{"compound": "Fe2NiGa", "space_group": "F-43m", "system": "on the lattice of Fe2NiSi", "method": "r2SCAN", "average nearest-neighbour interatomic distance [angstrom]": 2.435, "mean Ga-site bond distance (CN = 8) [angstrom]": 2.435}
{"compound": "Au2AlGaS4", "space_group": "I-4", "system": "on the lattice of Ag2AlGaS4", "method": "HSE06", "calculated direct band gap [eV]": 1.457}
{"compound": "CsPS2", "space_group": "R-3m", "method": "MACE-MPA-0 (machine-learned potential)", "stiffness matrix element C44 [GPa]": 24.76, "Poisson's ratio (Hill)": 0.217, "polycrystalline longitudinal sound velocity [km/s]": 4.356, "polycrystalline shear wave velocity [km/s]": 2.620, "elastic Debye temperature θD [K]": 294.7}
{"compound": "BeAg2SnTe4", "space_group": "I-4", "method": "HSE06", "calculated bandgap energy [eV]": 1.19}